With MACE-MPA-0 (machine-learned potential), we obtain for tetragonal silica [I4₁/amd, no. 141] (uniaxially strained by +1% along [100], zero transverse strain) an energy relative to the unstrained cell of 0.953 meV/atom and a uniaxial stress, positive in tension of 1.496 GPa.
With r2SCAN+D3(BJ)-ATM, we obtain for Sr4Te3 [R-3m] (-2.4% uniaxial strain along [1-100]) an energy relative to the unstrained cell of 2.786 meV/atom and a uniaxial stress, positive in tension of -0.909 GPa.
With PET-OMat-S (machine-learned potential), we obtain for ThSi2-type YSi2 [I41/amd] (+1.2% biaxial strain in the (001) plane) an energy relative to the unstrained cell of 1.317 meV/atom and a mean in-plane stress, positive in tension of 0.795 GPa.
Calculations on trigonal CdZn₂SeTe₂ [P3m1, no. 156] (uniaxially strained by +1.5% along [11-20], zero transverse strain) with MACE-MPA-0 (machine-learned potential) yield an energy relative to the unstrained cell of 1.424 meV/atom and a uniaxial stress, positive in tension of 0.999 GPa.
Calculations on face-centered cubic iridium (ε_biax = -3% in the (110) plane) with GFN1-xTB (tight binding) yield an energy relative to the unstrained cell of 37.13 meV/atom and a mean in-plane stress, positive in tension of -11.92 GPa.
Calculations on tetragonal Sc₂VAsO₈ [I-4, no. 82] (+1% uniaxial deformation along [001]) with MACE-MPA-0 (machine-learned potential) yield an energy relative to the unstrained cell of 0.450 meV/atom and a uniaxial stress, positive in tension of 1.319 GPa.
Calculations on monoclinic Sr₂W₃O₈ [C2/m, no. 12] (ε_biax = -3.6% in the (010) plane) with r²SCAN (remark: doubtful) yield an energy relative to the unstrained cell of 34.42 meV/atom.
With r²SCAN, we obtain for trigonal Sn₆GeSi₅ [P3m1, no. 156] (ε_biax = +0.75% in the (11-20) plane) an energy relative to the unstrained cell of 1.146 meV/atom and a mean in-plane stress, positive in tension of 0.934 GPa.